Calculated properties

## Ca3 Si5 (P-62m)
r²SCAN results
modulus of rigidity (G): 41.8 GPa
modulus of elasticity: 99.5 GPa
Poisson's coefficient ν: 0.19
mass density: 2.42 g/cm^3
bulk modulus B: 53.4 GPa
A^U: 0.06

## LiRuF6 (R-3)
r²SCAN results
modulus of rigidity (G): 19.4 GPa
modulus of elasticity: 43.4 GPa
Poisson's coefficient ν: 0.12
mass density: 3.74 g/cm^3
bulk modulus B: 16.8 GPa
A^U: 1.2

## La3 P2 Se1 (Immm)
r2SCAN+rVV10 results
modulus of rigidity (G): 46.3 GPa
modulus of elasticity: 116 GPa
Poisson's coefficient ν: 0.25
mass density: 5.56 g/cm^3
bulk modulus B: 78.3 GPa
A^U: 1.1

## NbCoRu (P63/mmc)
r²SCAN results
modulus of rigidity (G): 109 GPa
modulus of elasticity: 285 GPa
Poisson's coefficient ν: 0.31
mass density: 10.2 g/cm^3
bulk modulus B: 249 GPa
A^U: 0.32

## Ga4 V3 (P4/nmm)
r²SCAN results
modulus of rigidity (G): 85.4 GPa
modulus of elasticity: 205 GPa
Poisson's coefficient ν: 0.20
mass density: 6.89 g/cm^3
bulk modulus B: 114 GPa
A^U: 0.33

## B2 Ca1 O6 Te1 (R-3)
r²SCAN results
modulus of rigidity (G): 50.2 GPa
modulus of elasticity: 132 GPa
Poisson's coefficient ν: 0.31
mass density: 4.02 g/cm^3
bulk modulus B: 112 GPa
A^U: 1.2

## Au1 La4 Sn8 (Pmm2)
r²SCAN results
modulus of rigidity (G): 32.7 GPa
modulus of elasticity: 82.6 GPa
Poisson's coefficient ν: 0.26
mass density: 7.48 g/cm^3
bulk modulus B: 57.1 GPa
A^U: 0.67

## Ag1 Ba1 S1 Sc1 Se2 (Cmcm)
r²SCAN results
modulus of rigidity (G): 30.7 GPa
modulus of elasticity: 77.5 GPa
Poisson's coefficient ν: 0.26
mass density: 5.42 g/cm^3
bulk modulus B: 54.2 GPa
A^U: 0.08

## As3 S1 Sc6 Se2 (C2/m)
r²SCAN results
modulus of rigidity (G): 60.6 GPa
modulus of elasticity: 149 GPa
Poisson's coefficient ν: 0.23
mass density: 4.72 g/cm^3
bulk modulus B: 90.3 GPa
A^U: 0.44

## Sr2Fe3Sb(PO4)6 (R3)
r2SCAN+U results
modulus of rigidity (G): 47.7 GPa
modulus of elasticity: 112 GPa
Poisson's coefficient ν: 0.18
mass density: 3.75 g/cm^3
bulk modulus B: 48.6 GPa
A^U: 0.93

## Sc1 Se6 Y5 (C2/m)
r²SCAN results
modulus of rigidity (G): 37.0 GPa
modulus of elasticity: 96.7 GPa
Poisson's coefficient ν: 0.31
mass density: 5.72 g/cm^3
bulk modulus B: 84.3 GPa
A^U: 3.8

## Cu2 In1 Y2 (P4/mbm)
r²SCAN results
modulus of rigidity (G): 32.9 GPa
modulus of elasticity: 86.5 GPa
Poisson's coefficient ν: 0.31
mass density: 6.61 g/cm^3
bulk modulus B: 77.5 GPa
A^U: 0.33

## K1 O6 U1 V1 (P2<sub>1</sub>/c)
r²SCAN results
modulus of rigidity (G): 17.9 GPa
modulus of elasticity: 46.6 GPa
Poisson's coefficient ν: 0.30
mass density: 4.69 g/cm^3
bulk modulus B: 29.0 GPa
A^U: 3.5

## Ag4 O5 Te1 (I4/m)
r²SCAN results
modulus of rigidity (G): 33.4 GPa
modulus of elasticity: 89.5 GPa
Poisson's coefficient ν: 0.34
mass density: 7.72 g/cm^3
bulk modulus B: 86.7 GPa
A^U: 0.56

## SrCaMgP2 (Cmc21)
r2SCAN+rVV10 results
modulus of rigidity (G): 34.2 GPa
modulus of elasticity: 83.5 GPa
Poisson's coefficient ν: 0.22
mass density: 2.89 g/cm^3
bulk modulus B: 47.2 GPa
A^U: 0.81

## S1 Te1 (P2<sub>1</sub>2<sub>1</sub>2<sub>1</sub>)
r2SCAN+rVV10 results
modulus of rigidity (G): 5.1 GPa
modulus of elasticity: 13.0 GPa
Poisson's coefficient ν: 0.28
mass density: 4.11 g/cm^3
bulk modulus B: 8.6 GPa
A^U: 2.5

## ZrCoNiIn (F-43m)
r²SCAN results
modulus of rigidity (G): 80.8 GPa
modulus of elasticity: 205 GPa
Poisson's coefficient ν: 0.27
mass density: 8.60 g/cm^3
bulk modulus B: 146 GPa
A^U: 0.36

## La1 Mg4 Pd1 (Pmma)
r²SCAN results
modulus of rigidity (G): 22.7 GPa
modulus of elasticity: 59.0 GPa
Poisson's coefficient ν: 0.30
mass density: 3.99 g/cm^3
bulk modulus B: 48.3 GPa
A^U: 1.3

## Ca3 Cu1 Ga3 Ge2 (P-62m)
r²SCAN results
modulus of rigidity (G): 45.4 GPa
modulus of elasticity: 109 GPa
Poisson's coefficient ν: 0.21
mass density: 4.93 g/cm^3
bulk modulus B: 61.8 GPa
A^U: 0.26

## Cs3 H6 K1 Tl2 (P-3m1)
r2SCAN+rVV10 results
modulus of rigidity (G): 11.5 GPa
modulus of elasticity: 27.7 GPa
Poisson's coefficient ν: 0.20
mass density: 4.80 g/cm^3
bulk modulus B: 15.4 GPa
A^U: 0.02

## As1 N2 P1 Ti4 (P-6m2)
r²SCAN results
modulus of rigidity (G): 130 GPa
modulus of elasticity: 321 GPa
Poisson's coefficient ν: 0.23
mass density: 5.41 g/cm^3
bulk modulus B: 199 GPa
A^U: 0.27

## ScMgAuGa (F-43m)
r²SCAN results
modulus of rigidity (G): 35.1 GPa
modulus of elasticity: 93.1 GPa
Poisson's coefficient ν: 0.33
mass density: 7.65 g/cm^3
bulk modulus B: 90.0 GPa
A^U: 2.5

## SrMg2Zn2In2 (R-3m)
r²SCAN results
modulus of rigidity (G): 33.1 GPa
modulus of elasticity: 79.5 GPa
Poisson's coefficient ν: 0.20
mass density: 4.87 g/cm^3
bulk modulus B: 43.1 GPa
A^U: 0.29

## Pr7Pt3 (P63mc)
r²SCAN results
modulus of rigidity (G): 16.4 GPa
modulus of elasticity: 44.8 GPa
Poisson's coefficient ν: 0.36
mass density: 8.77 g/cm^3
bulk modulus B: 53.2 GPa
A^U: 0.07

## Ba2Pd6GeAs (R-3m)
r²SCAN results
modulus of rigidity (G): 24.1 GPa
modulus of elasticity: 66.5 GPa
Poisson's coefficient ν: 0.38
mass density: 8.09 g/cm^3
bulk modulus B: 91.5 GPa
A^U: 1.2

## Au1 La3 O6 (P2/m)
r²SCAN results
modulus of rigidity (G): 44.7 GPa
modulus of elasticity: 120 GPa
Poisson's coefficient ν: 0.34
mass density: 7.59 g/cm^3
bulk modulus B: 115 GPa
A^U: 2.5

## Rb<sub>2</sub>S<sub>3</sub> (rubidium trisulfide) (Cmc2<sub>1</sub>)
r2SCAN+rVV10 results
modulus of rigidity (G): 9.8 GPa
modulus of elasticity: 24.9 GPa
Poisson's coefficient ν: 0.28
mass density: 3.01 g/cm^3
bulk modulus B: 18.4 GPa
A^U: 0.52
measured: density = 2.68 g/cm³

## Sb1 Zr2 (I4/mmm)
r²SCAN results
modulus of rigidity (G): 35.4 GPa
modulus of elasticity: 96.1 GPa
Poisson's coefficient ν: 0.36
mass density: 7.42 g/cm^3
bulk modulus B: 113 GPa
A^U: 1.7

## Mn1 Pd2 Sc3 (Pmmm)
r²SCAN results
modulus of rigidity (G): 40.8 GPa
modulus of elasticity: 107 GPa
Poisson's coefficient ν: 0.31
mass density: 6.13 g/cm^3
bulk modulus B: 94.3 GPa
A^U: 0.13

## Ge4 La2 Mn1 Zn3 (P-4m2)
r²SCAN results
modulus of rigidity (G): 36.7 GPa
modulus of elasticity: 95.1 GPa
Poisson's coefficient ν: 0.29
mass density: 6.85 g/cm^3
bulk modulus B: 76.6 GPa
A^U: 0.37

## ordered Cs<sub>0.8</sub>Rb<sub>0.2</sub>H (R-3m)
r2SCAN+rVV10 results
modulus of rigidity (G): 7.2 GPa
modulus of elasticity: 17.7 GPa
Poisson's coefficient ν: 0.23
mass density: 3.44 g/cm^3
bulk modulus B: 10.9 GPa
A^U: 1.6

## Mg3Ta2O8 (Cmce)
r²SCAN results
modulus of rigidity (G): 62.1 GPa
modulus of elasticity: 157 GPa
Poisson's coefficient ν: 0.27
mass density: 6.00 g/cm^3
bulk modulus B: 112 GPa
A^U: 0.23